DFT results

Cs₂Zn₃N₂Te (P6/mmm, #191)
functional: SevenNet-l3i5 (machine-learned potential)
atomic volume: 29.3 Å3/atom

NbTa3P4 (Pm), -2.4% uniaxial strain along [100]
functional: PBEsol
atomic volume: 15.6 Å3/atom